Simulation summary

| Crystal | Space group | Case | Theory | Result |
|---|---|---|---|---|
| Ca2Pd6Sb (001) surface | C2/m, no. 12 | - | RPBE | adsorption energy of H by RPBE -0.484 eV; adsorption energy of CO by RPBE -1.59 eV; adsorption energy of H less that of CO by RPBE 1.11 eV |
| LiTi4N5 | C2/m | (201) surface | r2SCAN | surface energy 1.4 J/m² |